DFT results

formula & space group & case & method & remark & result \\
\hline
the aqueous cleavage of the Si-N bond of Si(CH3)(NH2)2-NHSiH3 (a cluster model of SiCN) by water & - & 3 further explicit waters, in pure water, associative path & LC-ωPBE-D3(BJ)/SMD//B3LYP-D4 & this method missed its lab check; in ωB97M-V/SMD it lies below a neighboring minimum, so is no barrier from that side & Gibbs energy of the third transition state relative to the separated reactants (H transfer, 25 °C) 21.5 kJ/mol \\
diffusion of the Co self-interstitial along the Σ3 (112)[1-10] symmetric tilt grain boundary in fluorite CoSi2 & - & - & RPBE & not checked against measurements; a path might leave an antisite behind; not relaxed in its magnetic state & migration barrier in the easiest direction minus the bulk's -0.70 eV; migration barrier in the easiest direction minus the bulk's, plus the segregation energy -1.00 eV \\
wurtzite GaN & P63mc & Ag on Ga's site, in its lowest form at each charge & DD-r2SCAN & not checked against measurements & lowest principal value of the elastic dipole (positive if it expands the crystal) (charge 0) 8.1 eV; middle principal value of the elastic dipole (positive if it expands the crystal) (charge 0) 8.1 eV; highest principal value of the elastic dipole (positive if it expands the crystal) (charge 0) 12.9 eV \\
CH2N adsorbed on Si-terminated C49-TiSi2(021) (axes a < c < b) & - & - & rev-vdW-DF2 & - & shortest bond from adsorbate C to surface Si 2.36 Å; shortest bond from adsorbate C to surface Ti 2.37 Å; shortest bond from adsorbate N to surface Si 1.79 Å; shortest bond from adsorbate N to surface Ti 2.16 Å; C-H bond length within the adsorbate 1.10 Å; C-N bond length within the adsorbate 1.41 Å \\
gaseous IrF2Cl & - & name: chlorodifluoroiridium & r2SCAN-D4//ωB97X-D3(BJ) & not checked against measurements & vertical ionization energy 10.14 eV; vertical electron affinity 2.50 eV \\
reaction Ni(tmeda)* → Ni(CH3N(CH3)CH2CHN(CH3)CH3)* + H* on Al/Ni-terminated NiAl(110) & - & tmeda: tetramethylethylenediamine & rev-vdW-DF2 & this method puts whole depositions too far uphill & reaction energy (each species adsorbed separately) 0.34 eV \\
Li2PdGa & F-43m & - & r2SCAN meta-GGA & not checked against measurements & share of the projected density of states at the Fermi level (Ga p orbitals) 57 % \\
a-SiCN:H with 39 at.% H (modeled as Si36N22C28H54) & - & one CO molecule, at the bottleneck in one periodic cell, closest contact 2.17 Å between C of the gas and H of the glass, opening centred 1.87 Å from the nearest atom of the undisturbed structure & PBE0-D3(BJ) on r2SCAN+rVV10 geometries & not checked against measurements; the glass is a bond-switching model; for the intact gas, which may also react with the glass; the gas only turns or shifts at the saddle & barrier to permeation (highest point of the easiest path through the glass, relative to the free gas) 0.31 eV; barrier to diffusion (highest point of the easiest path through the glass, relative to the lowest site) 0.50 eV \\